DFT results

| Crystal | Space group | Case | Theory | Remark | Result |
|---|---|---|---|---|---|
| NbTaVN3 | P3m1, No. 156 | at 3 GPa | revTPSS | - | electronic DOS in a window of about ±0.2 eV centered on the Fermi energy 0.588 states/eV per atom |
| AlIn4P3SbAs | Cc, No. 9 | P1 configuration, 100% heteroatomic pairs | PET-MAD-S 1.6 (machine-learned potential) | - | G_VRH 29.14 GPa; Hill-averaged Young's modulus 75.24 GPa; frequency of the highest optical mode at Γ in the computed cell 360.9 cm-1; ΔE vs. Cm order 2.119 meV per atom; Poisson's ratio (Voigt–Reuss–Hill average) 0.291; empirically predicted hardness HV 4.401 GPa |
| RhOsLa2Si4 | Amm2, No. 38 | - | r2SCAN | - | unit-cell parameter a 4.132 Å; b lattice parameter 4.278 Å; c-axis lattice parameter 17.27 Å; ρ_calc 7.433 g/cm³; average nearest-neighbor distance ⟨dNN⟩ 2.586 Å; shortest bond length from Os to its first coordination sphere 2.371 Å |
| Co9WTa2 | R3m, No. 160 | - | r2SCAN | - | electronic DOS in a window of about ±0.4 eV centered on the Fermi energy 0.825 states/eV per atom |
| CdZn4Lu6Si | Cmmm, No. 65 | - | PET-MAD-S 1.6 (machine-learned potential) | - | G_VRH 31.77 GPa; Hill-averaged Young's modulus 82.23 GPa; Poisson's ratio (Voigt–Reuss–Hill average) 0.294; longitudinal acoustic velocity (polycrystalline average) 3.392 km s⁻¹; polycrystalline transverse sound velocity 1.832 km s⁻¹; Debye temperature from elastic constants 219.9 K |
| Sr2SiCN4 | C2/m, No. 12 | - | PBEsol | - | lowest zone-centre optic mode frequency (negative when imaginary) 104.1 cm-1; ε∞ (isotropic average) 4.019; long-wavelength refractive index n∞ averaged over polarisation directions 2.005 |
| Ce2FeGe4 | Amm2 | +2% uniaxial strain along [100] | MACE-MPA-0 (machine-learned potential) | - | volume per atom 21 Å^3/atom |
| Sn2Al4FeSc2 | I4/mmm, No. 139 | - | HSE06 | - | electronic DOS in a window of about ±0.2 eV centered on the Fermi energy 0.232 states/eV per atom; G_VRH 46.81 GPa; Hill-averaged Young's modulus 119.9 GPa; elastic stiffness c11 185.3 GPa; elastic stiffness c12 43.38 GPa; elastic stiffness c13 46.09 GPa |
| Ni2CoTa3Si3 | P3m1, No. 156 | - | MACE-MPA-0 (machine-learned potential) | - | formation energy per atom -0.2 eV/atom |
| Ta2PbO2F8 | P-1, No. 2 | cell parameters taken from PbV2O2F8 | HSE06 | - | computed VBM–CBM gap 5.9 eV |
| Sn5Ba3 | Cmcm, No. 63 | (001) plane strained biaxially by +2% | r2SCAN | - | E_strained − E_unstrained 5.085 meV per atom; direction-averaged in-plane stress σip (positive for tension) 1.217 GPa |
| Al2K2Se3S | Pm, No. 6 | - | r2SCAN | - | median photon energy hν for optical transitions 7.025 eV |
| Cu2Sc2Ba3O5S2 | I4/mmm, No. 139 | (110) plane strained biaxially by -1% | MACE-MPA-0 (machine-learned potential) | - | E_strained − E_unstrained 1.704 meV per atom; direction-averaged in-plane stress σip (positive for tension) -1.617 GPa |
| ZnHgMg3S5 | R3m, No. 160 | - | SevenNet-0 (machine-learned potential) | - | incompressibility 54 GPa |
| AlSc3 | Pm-3m, No. 221 | - | r2SCAN | - | ρ_calc 3.100 g/cm³; average nearest-neighbor distance ⟨dNN⟩ 3.130 Å; unit-cell parameter a 4.426 Å; average Al-site bond length (12 nearest neighbors) 3.130 Å |
| CrYO3 | Pnma, No. 62 | - | r2SCAN | not the ground state | magnetic moment 0.6 Bohr magnetons per atom |
| Y4SnPTe2 | Imma | C2/m order with 46% unlike pairs | LDA | - | computed VBM–CBM gap 0.0 eV |
| CsRbNiH4 | I-4m2 | - | HSE06 | - | computed Eg (direct) 2.912 eV |
| Al6Se5S | P3m1, No. 156 | at 2 GPa | revPBE0 | - | computed VBM–CBM gap 2.4 eV |
| Ca2Sr2Sb2S | I4/mmm, No. 139 | +6.75% shear, axes [001] and [110] | r2SCAN | - | computed Eg (direct) 1.449 eV |
| AgNb | P4/nmm, No. 129 | - | MS-B86bl | - | formation energy per atom 0.2 eV/atom |
| La5AgS8 | I-4 | +1.6% biaxial strain in the (100) plane | r2SCAN | - | effective mass of electrons 0.86 m₀ |
| WV3CN2 | Imm2, No. 44 | +2.4% biaxial (010) strain at constant perpendicular cell length | PBEsol | - | electronic DOS in a window of about ±0.2 eV centered on the Fermi energy 0.640 states/eV per atom; E_strained − E_unstrained 26.18 meV per atom; direction-averaged in-plane stress σip (positive for tension) 16.80 GPa |
| Ga5NiLu | P4/mmm, No. 123 | - | mBEEF | - | computed VBM–CBM gap 0.0 eV |
| Sn3TaSe8 | P2/m, No. 10 | - | rev-vdW-DF2 | - | electronic DOS in a window of about ±0.4 eV centered on the Fermi energy 0.259 states/eV per atom |
| Cd3GeS3Te | Amm2, No. 38 | cell parameters taken from Cd3SnS3Te | HSE06 | - | computed VBM–CBM gap 0.6 eV |
| AlCuCoRu | P4mm, No. 99 | - | PBEsol | - | volume per atom 12 Å^3/atom |
| C10H10O4Te2 | P-1 | - | G0W0+BSE | - | ground-state direct-exciton binding energy 1.130 eV; lowest dipole-allowed exciton energy 3.791 eV; refractive index at 589 nm including excitonic effects 1.900 |
| GeBiSbSe4 | - | isolated sheet | HSE06 | doubtful | IP 6.0 eV |
| Al2Mg3P4 | C2/c, No. 15 | at 6 GPa | GLLB-SC | - | orientationally averaged effective hole mass (harmonic average) 0.507 m₀ |
| PtCo4Nb | F-43m, No. 216 | +3% biaxial (001) strain at constant perpendicular cell length | GAM | - | electronic DOS in a window of about ±0.2 eV centered on the Fermi energy 1.482 states/eV per atom; spin polarization near the Fermi level -73.96 %; largest atomic spin magnetic moment 1.766 Bohr magnetons |
| PdBaC2O6 | R-3m, No. 166 | - | MACE-MPA-0 (machine-learned potential) | - | elastic stiffness c11 85.58 GPa; elastic stiffness c12 71.38 GPa; elastic stiffness c13 34.14 GPa; elastic stiffness c33 68.84 GPa; elastic stiffness c44 -48.26 GPa |